DFT results

We ran PBEsol ΔSCF on r2SCAN+rVV10 geometries on a surface Ru atom (bonded to 9 Ru, and to Sn of the adsorbate; level with the adsorbate-free surface's top heavy atom; one of 2 alike) beside reacted SnCl4 (split into Sn (on Ru) and 4 × Cl (on Ru)) on clean Ru(0001) (adsorbed at a surface density of 0.99 × 10¹⁴ per cm²) (remark: its lab check passed, but had no case like this; other products may be lower) and found that its Ru 3d5/2 core-electron binding energy (CEBE) from EF on a scale anchored to one measured line is 279.49 eV and its ΔBE(Ru 3d5/2) vs. the substrate peak is -0.50 eV.
When a surface Ru atom (bonded to H, 6 Al and 4 Ru; 0.1 Å above the adsorbate-free surface's top heavy atom; one of 2 alike) beside reacted BuSH (split into C4H9S (on Ru) and H (on Ru)) on clean RuAl(110) surface (adsorbed at a surface density of 1.00 × 10¹⁴ per cm²) is calculated with RPBE ΔSCF on r2SCAN+rVV10 geometries (remark: its lab check passed, but had no case like this; its calibration, in a metal, may not carry over; other products may be lower), the Ru 3d5/2 core-electron binding energy (CEBE) from EF on a scale anchored to one measured line is 278.64 eV.